DFT results

amorphous InGaZnO4 with a low mass density of 5.53 g cm⁻³, O atom (bonded to 2 Ga and 2 Zn; 3.58 Å from the defect) at interstitial H (charge +1; as a hydroxyl; nearest metals Zn at 2.4 Å, Ga at 2.5 Å, Ga at 2.5 Å, In at 2.6 Å and In at 3.0 Å) / LAK on r2SCAN geometries (remark: such values missed their lab check; a learned potential made the glass) / C_Q(¹⁷O) 3.54 MHz